Simulation summary

compound, space group, method, formation energy from the elements [eV/atom]
hexagonal HfZr5In3, P63/mcm, r2SCAN, -0.31